Crystal	Space group	Functional	Result
YbBr2 (ytterbium(II) bromide)	Pbca	r²SCAN	bulk modulus B 31 GPa
C2In2Nb3Ta	P3m1	r²SCAN+rVV10	crystallographic density Dx 9.49 g/cc; E_compound − E_competing phases 11 meV/atom; E_coh per atom 6.70 eV atom⁻¹; D(EF) 0.41 per eV per atom